When the reaction Ru(dmbd)(CO)3* + O* → Ru(CH3C(CH)C(CH2)CH3)(CO)3* + OH* on Ru(10-11) (dmbd: 2,3-dimethylbutadiene) is calculated with optB88-vdW//rev-vdW-DF2 (remark: this method puts whole depositions too far uphill), the energy change of the surface reaction, each species adsorbed on its own is 0.07 eV. When the reaction Al-O + H2S → Al-SH + H-O of one molecule with one Al-O bond in non-crystalline Al2O3 (a single typical 1.77 Å bond between the attacked Al (bound to 5 O) and the leaving O (bound to 3 Al, angles to the bond 127° and 130°)) is calculated with r²SCAN on r²SCAN+rVV10 geometries (remark: the same calculation in r2SCAN+rVV10 missed its lab check on reaction energies; a learned potential made the glass; other bonds change too; the search is unsure in glasses with a metal; the molecule falls apart with no barrier; the attacked bond doesn't fully break; includes a lasting rearrangement of the glass), the ΔE_rxn (vs. free molecule + empty glass, negative = favourable) is 4.00 eV. When CH2NH* → CH2N* + H* on the Al-terminated Al3Ta(110) surface is calculated with rev-vdW-DF2 (remark: not checked against measurements), the energy change of the surface reaction, each species adsorbed on its own is 0.18 eV. When the elementary step Al(CH3)3* + CuCl* → Al(CH3)3Cl* + Cu* on Al-terminated θ-CuAl2(001) is calculated with rev-vdW-DF2 (remark: this method puts whole depositions too far uphill; the surface itself rearranges), the energy change of the surface reaction, each species adsorbed on its own is 0.16 eV. When the surface reaction cyclo[CH2CH2CHCHCH](ads) → CpH(ads) + H(ads) on Ni(111) is calculated with r²SCAN+rVV10//rev-vdW-DF2 (remark: not checked against measurements), the energy change of the surface reaction, each species adsorbed on its own is -0.26 eV. When the reaction SiH3* → SiH2* + H* (decomposition of an adsorbed fragment; the group's H moves to a surface Ge atom that is three or more bonds from its site, and its Si atom bonds to a surface Ge atom that is two bonds from its site) at the two atoms of one dimer (Ge-SiH3 and Ge-H) on otherwise clean Si(001)-2×1, with its top layer of Ge (2.36 nm² cell) is calculated with RPBE//r²SCAN+rVV10 (remark: not checked against measurements; a state with two lone dangling bonds may have a lower, spin-polarized form), the net energy change on reaction, ΔE is 0.58 eV. We ran RPBE//r²SCAN+rVV10 on the etch step *CuCl + *Cl → CuCl2(g) (the Cu is an adatom, and takes Cl from the terrace) on Cu(100) with a terrace Cl coverage of 5.9 nm⁻² (lateral cell area of 1.01 nm²) (remark: not checked against measurements; the open-shell product is less sure) and found that its reaction energy including product desorption is 1.33 eV and its desorption energy (E_des) of the gas-phase product is 1.76 eV. When the splitting of molecularly adsorbed P2 into 2 P adatoms on the Si-terminated IrSi(011) facet (axes ordered b < a < c) is calculated with RPBE//rev-vdW-DF2 (remark: not checked against measurements), the energy change of the surface reaction, each species adsorbed on its own is 0.43 eV. We ran r²SCAN+rVV10//rev-vdW-DF2 on TiNCl* dissociation into TiCl* and N* on the N/Ti-terminated TiN(100) surface (remark: this method puts whole depositions too far uphill) and found that its energy change of the surface reaction, each species adsorbed on its own is 3.12 eV. We ran ωB97M-V//r²SCAN+rVV10 on the reaction O-H* + Si3H8 → O-SiH(SiH3)2* + H2 on methylated amorphous SiO2 (a model of SiOCH), with 2.8 Si-CH3 and 1.4 OH per nm² (1.45 nm² cell) (remark: not checked against measurements; one patch of a glass that a learned potential made; the slab may have a lower form) and found that its final-state energy with products adsorbed, relative to reactants at infinite separation is -1.08 eV, its energy of the separated products relative to the separated reactants is -1.02 eV and its product desorption energy is 0.07 eV. We ran r²SCAN on r²SCAN+rVV10 geometries on the reaction Si-O + HF → Si-F + H-O of one molecule with one Si-O bond in methyl-terminated OSG (SiCOH) with Me/Si = 1.0 (Si22C22O33H66 cell) (average of 3 typical bonds) (remark: the same calculation in r2SCAN+rVV10 missed its lab check on reaction energies; the glass is a bond-switching model) and found that its ΔE_rxn (vs. free molecule + empty glass, negative = favourable) is -0.30 eV. When the etch step (*Ge)2(*GeH)GeH + CF3(g) → (*Ge)2(*GeH)Ge• + CHF3(g) (CF3• taking H) on H-terminated Ge(100)-(2×1) (one H per dimer atom) (periodic slab with a lateral area of 1.28 nm²) is calculated with RPBE//r²SCAN+rVV10 (remark: not checked against measurements), the energy of the separated products relative to the separated reactants is -1.58 eV, the energy of the adsorbed products relative to the separated reactants is -1.46 eV and the desorption energy of the gas-phase product is -0.12 eV. We ran r²SCAN+rVV10 on the reaction Ru(tmm)(CO)3 → Ru(tmm)(CO)2* + CO (Ru(tmm)(CO)3 = tricarbonyl(trimethylenemethane)ruthenium) at a full inhibitor layer of butanethiol (bound by BuSH + OH* → C4H9S* + H2O; 3.0 per nm²), less one molecule per cell, on hydroxylated m-ZrO2(-111) with 4.5 × 10¹⁴ bridging OH/cm² (lateral cell area: 1.33 nm²) (remark: not checked against measurements; other bonds change too) and found that its final-state energy with products adsorbed, relative to reactants at infinite separation is 0.18 eV and its energy of the separated products relative to the separated reactants is 0.60 eV. When the reaction Si-O + H2 → Si-H + H-O of one molecule with one Si-O bond in OSG network (SiCOH) of composition Si30C10O55H30 with a third as many CH3 groups as silicon atoms (attack on the Si of an SiO4 unit at one 1.63 Å bond chosen for a low saddle point, leaving O shared by 2 Si with a bridging angle of 126°) is calculated with rev-vdW-DF2 on r²SCAN+rVV10 geometries (remark: the same calculation in r2SCAN+rVV10 missed its lab check on reaction energies; the glass is a bond-switching model), the ΔE_rxn (vs. free molecule + empty glass, negative = favourable) is 0.97 eV. We ran rev-vdW-DF2 on breakdown of Al(CH3)I2 already adsorbed on molybdenum (111) into AlI2* and CH3* (remark: this method puts whole depositions too far uphill) and found that its energy change of the surface reaction, each species adsorbed on its own is 0.03 eV. We ran r²SCAN+rVV10//rev-vdW-DF2 on the loss of one H atom from adsorbed CCHO to the Ir(211) surface, leaving CCO* and H* (remark: not checked against measurements) and found that its energy change of the surface reaction, each species adsorbed on its own is -0.25 eV. When the reaction Hhfac* → hfac* + H* on Rh(211) (Hhfac: hexafluoroacetylacetone (enol), hfac: hexafluoroacetylacetonate) is calculated with r²SCAN+rVV10//rev-vdW-DF2 (remark: not checked against measurements; the slab's lower magnetic state isn't used), the energy change of the surface reaction, each species adsorbed on its own is -0.26 eV. When the reaction O-H* + Ti(NMe2)4 → O-Ti(NMe2)3* + HNMe2 (Ti(NMe2)4 = tetrakis(dimethylamido)titanium) at a full inhibitor layer of bis(dimethylamino)dimethylsilane (bound by SiMe2(NMe2)2 + H* → SiC4H12N* + C2H7N; 2.0 per nm²), less one molecule per cell, on amorphous TiO2 with 4.1 OH/nm² (lateral cell area: 1.46 nm²) is calculated with rev-vdW-DF2//r²SCAN+rVV10 (remark: not checked against measurements; one patch of a glass that a learned potential made), the final-state energy with products adsorbed, relative to reactants at infinite separation is -1.44 eV and the energy of the separated products relative to the separated reactants is -0.91 eV. When hydrogen transfer from adsorbed CH2NH to the N-terminated ε-TaN(10-11) surface to form adsorbed CHNH is calculated with r²SCAN+rVV10//rev-vdW-DF2 (remark: not checked against measurements), the energy change of the surface reaction, each species adsorbed on its own is -0.69 eV. We ran rev-vdW-DF2 on the reaction Al(Me-amd)(C2H5)* → Al(Me-amd)* + C2H5* on Al-terminated RuAl(100) (Me-amd: N,N'-dimethylacetamidinate) (remark: this method puts whole depositions too far uphill) and found that its energy change of the surface reaction, each species adsorbed on its own is 0.26 eV. We ran rev-vdW-DF2//r²SCAN+rVV10 on the reaction Mo(NtBu)2(NMe2)2 → Mo(NtBu)2(NMe2)* + NMe2* (Mo(NtBu)2(NMe2)2 = bis(tert-butylimido)bis(dimethylamido)molybdenum) at a full inhibitor layer of 3-hexyne (bound by hexyne → C6H9* + ½ H2; 3.4 per nm²), less one molecule per cell, on pristine W(110) (lateral cell area: 1.48 nm²) (remark: not checked against measurements; a product has no bond to the surface, and might desorb; other bonds change too; the inhibitors move aside, over an unknown barrier) and found that its final-state energy with products adsorbed, relative to reactants at infinite separation is 0.12 eV. We ran rev-vdW-DF2//r²SCAN+rVV10 on the reaction O-H* + HfI4 → O-HfI3* + HI on amorphous Ta2O5 with 4.7 OH/nm² (lateral cell area: 1.27 nm²) (remark: not checked against measurements; one patch of a glass that a learned potential made; the slab has a lower form) and found that its final-state energy with products adsorbed, relative to reactants at infinite separation is -1.97 eV, its energy of the separated products relative to the separated reactants is -1.46 eV and its product desorption energy is 0.51 eV. We ran rev-vdW-DF2 on the reaction SiHBr2* → SiBr2* + H* on Si-terminated TiSi(210) (axes b < c < a) (remark: not checked against measurements) and found that its energy change of the surface reaction, each species adsorbed on its own is 0.06 eV. We ran RPBE//rev-vdW-DF2 on SiHF* → SiH* + F* on the Si-terminated TaSi2(10-12) surface (remark: not checked against measurements; the surface itself rearranges) and found that its energy change of the surface reaction, each species adsorbed on its own is -0.09 eV.